alpha-quartz SiO₂ (space group P3₂21), Hf_Si–Liᵢ center, charge 0, spin 1/2, about C2 symmetry, nucleus: O with 1 Si at 1.60 Å and 1 Hf at 1.94 Å, 1.94 Å from the atom with the most spin, mean of 2 alike by HSE06 (remark: this charge is never the stable one) => net p spin on the atom (in its PAW sphere) -0.001 electrons
dissociation of adsorbed Ni(CH₂CHCH₂)₂ into Ni(CH₂CHCH₂)(CH₂CHCH)* and H* on the Al/Ni-terminated (110) surface of NiAl at a H precoverage of 10.7 nm⁻², lateral cell area: 0.94 nm² by harmonic transition-state theory on optB88-vdW//rev-vdW-DF2 (remark: the same calculation in rev-vdW-DF2 missed its lab check on clean surfaces' barriers; the layer rearranges into a higher form than its reference, and a lower one may exist; may be too fast, as any rise to the separated fragments isn't counted) => log10 of the forward rate constant in s⁻¹ (200 °C) -0.4, log10 of the forward rate constant in s⁻¹ (300 °C) 1.9, log10 of the forward rate constant in s⁻¹ (400 °C) 3.5, log10 of the reaction probability per collision from the gas (300 °C, if the layer doesn't block it) -8.3